Computed values

Compound  Case  Theory  Remark  Magnitude of the Na displacement from its lattice site for defect charge 0 [Å]
B-ditantalum pentoxide  Na substituting for Ta (NaTa)  HSE06 hybrid DFT  this charge state isn't settled  0.35